crystal  symmetry  method  formation energy per atom [eV per atom]
Zn2NaK3Ge2  Pm, No. 6  r2SCAN meta-GGA  -0.19
TlAg3TiTe4  P-43m  r2SCAN+rVV10  -0.31
Ir3FeZr2  R-3m, No. 166  r2SCAN meta-GGA  -0.74
VRh2Au2  I4/mmm  r2SCAN meta-GGA  -0.18
MoAcN3  C2/c, No. 15  r2SCAN meta-GGA  -1.07
Cd2La3Sb3O14  R-3m, No. 166  r2SCAN meta-GGA  -2.39
Cu7Ag  C2/m  r2SCAN meta-GGA  0.07
In2Ni9Cr  P4/mmm, No. 123  r2SCAN meta-GGA  -0.02